- ScIn3Zn2N2 (Amm2): DFT (PBEsol) (remark: doubtful: the cell and its end members may not have kept one structure) ΔH_mix relative to Sc₂ZnN (Cmcm) and In₂ZnN (Cmcm) -60.37 meV per atom
- ScInZnN (Cmcm): DFT (PBEsol) (remark: doubtful: the cell and its end members may not have kept one structure) ΔH_mix relative to Sc₂ZnN (Cmcm) and In₂ZnN (Cmcm) -191.0 meV per atom